First-principles data

| formula | symmetry | case | functional | remark | result | measured |
|---|---|---|---|---|---|---|
| ZrTiSi2 | P21/m | - | GGA-PBEsol | - | volume 16.0 Å³ per atom | - |
| SiO2 (silicon(IV) oxide) | P3121, #152 | - | LDA | - | lattice constant a 4.877 Å; unit cell dimension c 5.382 Å; crystal density 2.700 g cm⁻³; avg. NN distance rNN 1.613 Å | a = 4.91, c = 5.41 Å (quartz, powder, natural mineral in iron ore, XRD Rietveld refinement), density = 2.65 g/cm³ (β-quartz (low-temperature, trigonal), 298 K) |
| TiTa2NbC4 | P2/m, #10 | -1.6% uniaxial strain along [010] | GGA-PBE | - | volume 10.9 Å³ per atom | - |
| InGaP2 | P3m1, #156 | - | r2SCAN+D3(BJ) | - | calculated band-gap energy 1.09 eV | Ga0.5In0.5P (alloy, F-43m): band gap = 1.85 eV (direct) |
| cubic perovskite BaFeO3 | - | +1% biaxial strain in the (001) plane | r²SCAN | - | N(E) within ~0.2 eV of EF 0.139 states/eV per atom; spin polarization around the Fermi energy 52.14 %; largest local magnetic moment (spin contribution) 3.414 Bohr magnetons | - |
| Ba2CaWS6 | I4/m, #87 | +3% biaxial strain in the (100) plane | HSE06@PBE | doubtful: the step to a band edge, which was taken from another method's bands, may not hold here | calculated smallest valence-to-conduction band gap at the same k-point 1.153 eV | - |
| Li4AgCl5 | I4/mmm, #139 | - | r²SCAN | - | calculated smallest valence-to-conduction band gap at the same k-point 4.364 eV | - |
| ScNbC2 | R-3m, #166 | -0.5% biaxial strain in the (0001) plane | GGA-PBEsol | - | N(E) within ~0.2 eV of EF 0.160 states/eV per atom; ⟨vF⟩ 5.402 10⁵ m/s; strain energy 0.935 meV/atom; avg. in-plane stress (+ = tension) -2.588 GPa | - |
| Mg4S2TeSe | P-4m2, #115 | - | GGA-PBEsol | - | CBM effective mass 0.25 mₑ | - |
| Na3N (trisodium nitride) | P63/mmc, #194 | - | LDA | doubtful: the cell is unstable against strain in DFT | Voigt–Reuss–Hill shear modulus 8.93 GPa; polycrystalline Young's modulus (Hill) 24.85 GPa; C11 47.62 GPa; C12 43.95 GPa; C13 16.43 GPa; C33 95.09 GPa | - |
| Ga4SeS5 | - | 2D sheet, on the lattice of Sc4SeS5 | GGA-PBE | - | calculated smallest valence-to-conduction band gap at the same k-point 2.191 eV | - |
| Ta4WNbC6 | P3m1, #156 | - | GGA-PBEsol | doubtful: it includes the strain energy of another functional's geometry | formation energy -0.50 eV per atom | - |
| Re2SeTe3 | Imm2, #44 | - | r2SCAN+rVV10 | doubtful: it includes the strain energy of another functional's geometry | formation energy 0.05 eV per atom | - |
| CoPtCu | P3m1, #156 | -0.8% biaxial strain in the (0001) plane | LDA | - | net magnetic moment μ 0.60 μB per atom | - |
| wurtzite HgS | P63mc | - | GGA-PBE | doubtful | Voigt–Reuss–Hill shear modulus 14.81 GPa; polycrystalline Young's modulus (Hill) 40.45 GPa; C11 71.58 GPa; C12 44.40 GPa; C13 34.63 GPa; C33 81.72 GPa | - |
| ZrS2 (zirconium disulphide) | - | 2D sheet, -1.5% biaxial strain in its plane | r²SCAN | - | VBM depth below vacuum 6.70 eV | - |